## KLiO (space group P4/nmm)
DFT-r2SCAN results
mass per unit volume: 1.94 g cm⁻³
formation energy ΔEcp relative to the most competing phases: 148 meV per atom
cohesive energy: 3.18 eV atom⁻¹

## AsNaS₂ (space group C2/c, #15)
DFT-r2SCAN results
electronic part of the relative permittivity (εel): 6.48
frequency of the lowest Γ-point optical mode: 39 cm-1
highest zone-centre vibrational frequency including the LO shift: 385 cm-1
average frequency of the IR-active modes: 41 cm-1

## 3R-tantalum disulfide (space group R3m, #160)
DFT-r2SCAN results
RMS Fermi velocity vF,rms: 2.99 10⁵ m/s
average plasma frequency parallel to the layers calculated with r2SCAN: 3.70 eV

## F₁₁PSi₂ (space group P3m1, #156)
G0W0 from r²SCAN, before the exciton results
calculated G0W0 band gap without excitonic effects: 10.76 eV

## MoN₂Zn (space group P6₃mc, #186), carriers: both
DFT-HSE06 results
smallest HSE06-calculated vertical energy difference between the electron band and the next band near the CB edge: 1.03 eV
minimum direct CB1–CB2 splitting near the CBM (HSE06, up to 5 eV): 1.03 eV
minimum effective mass of holes over all directions at the HSE06 level: 0.54 mₑ
maximum effective mass of holes over all directions with the HSE06 hybrid functional: 0.62 mₑ
density of states effective mass of holes calculated with the HSE06 hybrid functional: 0.58 mₑ
assured DOS mass md* for holes from HSE06: 0.58 mₑ

## AuCaCsHg₃ (space group P6/mmm, #191)
DFT-r2SCAN results
mean atomic volume: 31.5 Å^3/atom

## YI (space group R-3m)
r²SCAN+rVV10 results
transparency bandwidth above the lowest plasmon energy: 0.35 eV
spectral bandwidth of optical hyperbolicity: 0.04 eV
CIE 1976 a,b chroma: 4
color coordinate L*: 63
a* (CIE 1976 L*a*b*): -4
b* component in CIE L*a*b* color space: 2

## beryllium metaphosphate (space group C2/m, #12)
r²SCAN+rVV10 results
formation enthalpy: -2.50 eV atom⁻¹

## Bi₂LiNa₅ (space group R3̄m, #166)
r²SCAN+rVV10 results
mean atomic volume: 26.2 Å^3/atom

## Y4Ge2Sb (space group I-42d)
r²SCAN, from the Fermi surface results
mean intraband plasma frequency: 1.45 eV

## magnesium indium sulfide (space group P3̄m1, #164)
r²SCAN+rVV10 results
mass per unit volume: 3.83 g cm⁻³
formation energy ΔEcp relative to the most competing phases: 37 meV per atom
cohesive energy: 3.79 eV atom⁻¹
experiment: MgIn2S4 (spinel, Fd-3m): density 4.132 g/cm³ (X-ray density)

## Ag₂NbO₆Ta (space group P2₁/c, #14)
DFT-r2SCAN results
mass per unit volume: 7.99 g cm⁻³
formation energy ΔEcp relative to the most competing phases: 10 meV per atom
cohesive energy: 5.87 eV atom⁻¹

## NdPrSb₂ (space group R3̄m, #166)
r²SCAN+rVV10 results
formation enthalpy: -1.45 eV atom⁻¹

## Cl₂Cs₄O (space group I4/mmm, #139)
DFT-HSE06 results
calculated smallest direct band-gap energy Eg,dir: 1.71 eV

## silver bifluoride (space group P4/mmm, #123)
r²SCAN+D4 results
mass per unit volume: 5.24 g cm⁻³
formation energy ΔEcp relative to the most competing phases: 0 meV per atom

## KNbO3 (space group Pm-3m)
DFT-r2SCAN results
mh* along the heaviest direction: 1.98 mₑ
splitting between the top two valence bands at the VBM: 0.00 eV
smallest splitting between the lowest and next conduction bands near the conduction band minimum: 0.00 eV
minimum VB1–VB2 splitting over states near the VBM: 0.00 eV
n-type Nv*K*: 9.0

## B₂SnZr₂ (space group P6̄m2, #187)
DFT-PBEsol results
formation enthalpy: -0.90 eV atom⁻¹

## YTh2Se4 (space group C2/m)
r²SCAN+rVV10 results
calculated bandgap: 0.00 eV

## CrVO4-type indium phosphate
DD-r²SCANH with spin-orbit coupling results
calculated bandgap: 6.48 eV
experiment: band gap 4.5 eV (orthorhombic)

## I₂Na₅S₄Sb (space group Amm2, #38)
r²SCAN+rVV10 results
static k value: 7.1

## HgPdRa (space group P6₃/mmc, #194)
DFT-r2SCAN results
mean atomic volume: 30.8 Å^3/atom

## yttrium monoselenide (space group P6̄m2, #187)
DFT-r2SCAN results
formation enthalpy: -1.97 eV atom⁻¹

## BaP₃W₃ (space group P6₃/m, #176)
DFT-r2SCAN results
net spin moment: 0.00 μB per atom

## Br₃Cl₃In₂Zr (space group R3, #146)
r²SCAN+rVV10 results
mean atomic volume: 29.7 Å^3/atom